Computed values

With r2SCAN meta-GGA, we obtain for a neutral vacant sodium site (VNa) in F6 Na2 Th1 in P-31m (cell size N_atoms = 27) a M_tot per cell of 1 μB and a largest on-site spin moment of 0.074 μB. Calculations on a neutral vacant gold site (VAu) (site 2 of 2) in Au1 O3 Sc1 in Cmmm (cell size N_atoms = 30) with r2SCAN meta-GGA yield a M_tot per cell of 1 μB and a largest on-site spin moment of 0.515 μB. With r2SCAN meta-GGA, we obtain for substitutional cadmium on the indium site (CdIn) (next to 4 As) in As3 In5 S3 in Pm (substitution level 1/15) (remark: doubtful) a M_tot per cell of 0.497 μB and a largest on-site spin moment of 0.068 μB. Calculations on substitutional lead on the silver site (PbAg) in Ag1 Al1 Co2 in P-6m2 (substitution level 1/9) with r2SCAN meta-GGA (remark: doubtful) yield a M_tot per cell of 25.02 μB. With HSE06 hybrid DFT, we obtain for substitutional tin on the arsenic site (SnAs) (site 4 of 8) in As8 Ga3 In5 in Pm (substitution level 1/16) (remark: doubtful) a M_tot per cell of 0.000 μB and a largest on-site spin moment of 0.000 μB. With r2SCAN+rVV10, we obtain for substitutional gallium on the lead site (GaPb) in I4 Na2 Pb1 in Cmmm (substitution level 1/4) a M_tot per cell of 1 μB and a largest on-site spin moment of 0.342 μB. Calculations on a neutral vacant oxygen site (VO) (site 4 of 4) in O7 Si2 Ti1 Y1 in C2 (cell size N_atoms = 33) with PBEsol+U yield a M_tot per cell of 3 μB and a largest on-site spin moment of 0.942 μB. With HSE06 hybrid DFT, we obtain for substitutional carbon on the oxygen site (CO) (next to 4 Y) in Mo2 O7 Y2 in I4_1/amd (substitution level 1/28) a M_tot per cell of 14 μB and a largest on-site spin moment of 1.136 μB. Calculations on substitutional nitrogen on the carbon site (NC) (5-fold site) in C2 Cs1 Na1 in Pbcm (substitution level 1/16) with mBEEF yield a M_tot per cell of 0.995 μB and a largest on-site spin moment of 0.115 μB. Calculations on substitutional sulfur on the chlorine site (SCl) in Cl2 Cu2 O5 Te2 in P-4 (25% S doping) with mBJ (remark: not the ground state) yield a M_tot per cell of 2.999 μB and a largest on-site spin moment of 0.742 μB. With HSE06 hybrid DFT, we obtain for neutral arsenic on the aluminum site (AsAl) (site 2 of 2) in Al2 As4 B1 In1 in R3m (cell size N_atoms = 32) (remark: doubtful) a M_tot per cell of 0.500 μB and a largest on-site spin moment of 0.041 μB. With mTASK, we obtain for substitutional silver on the tungsten site (AgW) in hexagonal tungsten trioxide in P6/mmm (substitution level 1/6) (remark: doubtful: the moment doesn't fit the electron count, so bands are partly filled on this k-mesh) a M_tot per cell of 1.21 μB and a largest on-site spin moment of 0.125 μB. Calculations on substitutional indium on the palladium site (InPd) in La2 O5 Pd2 in P4_2/m (substitution level 1/8) with r2SCAN meta-GGA yield a M_tot per cell of 1 μB and a largest on-site spin moment of 0.583 μB. Calculations on a neutral Ge-on-Co antisite in TiMnCoGe in F-43m (32-atom cell) with r2SCAN meta-GGA (remark: doubtful) yield a M_tot per cell of 1 μB and a largest on-site spin moment of 0.427 μB. Calculations on substitutional zinc on the bismuth site (ZnBi) in mullite-type Bi2Al4O9 (substitution level 1/4) with r2SCAN meta-GGA yield a M_tot per cell of 1 μB and a largest on-site spin moment of 0.165 μB. Calculations on substitutional tellurium on the bromine site (TeBr) in C2NH8Br in P2_1/m (substitution level 1/4) with r2SCAN+rVV10 yield a M_tot per cell of 1 μB and a largest on-site spin moment of 0.416 μB. Calculations on substitutional silver on the lithium site (AgLi) in lithium manganese(III) oxide in Fddd (substitution level 1/8) with r2SCAN+rVV10 yield a M_tot per cell of 0.000 μB and a largest on-site spin moment of 3.413 μB. Calculations on neutral chromium on the titanium site (CrTi) in Cr2 O4 Ti1 in Fddd (cell size N_atoms = 28) with r2SCAN+rVV10 (remark: doubtful: it relaxed to a cell whose proportions differ from the given one's by over 8%) yield a M_tot per cell of 2 μB and a largest on-site spin moment of 3.113 μB. Calculations on Fe substituting for Se (site 2 of 2) in beta-SeO2 in Pmc21 (1 in 8) with DFT-LDA yield a M_tot per cell of 4 μB and a largest on-site spin moment of 2.884 μB. Calculations on substitutional iron on the mercury site (FeHg) in Cu2 Hg1 Se4 Si1 in Pmn2_1 (substitution level 1/4) with r2SCAN meta-GGA yield a M_tot per cell of 4 μB and a largest on-site spin moment of 3.384 μB. Calculations on substitutional tellurium on the bismuth site (TeBi) in Bi1 Ca2 K2 Sb1 in P4mm (substitution level 1/4) with PBEsol+D3(BJ) (remark: doubtful: the moment doesn't fit the electron count, so bands are partly filled on this k-mesh) yield a M_tot per cell of 0.775 μB and a largest on-site spin moment of 0.023 μB. With r2SCAN+rVV10, we obtain for substitutional nickel on the boron site (NiB) in B1 Cu1 S2 in I-42d (substitution level 1/10) a M_tot per cell of 2.962 μB and a largest on-site spin moment of 1.254 μB. Calculations on MoGe5N8 in Pmma (close pair) with DFT-LDA (remark: doubtful: the moment doesn't fit the electron count, so bands are partly filled on this k-mesh) yield a M_tot per cell of 1.175 μB and a largest on-site spin moment of 0.444 μB. Calculations on substitutional tantalum on the germanium site (TaGe) in pyrite-type GeN2 (substitution level 1/8) with vdW-DF-cx yield a M_tot per cell of 1 μB and a largest on-site spin moment of 0.629 μB.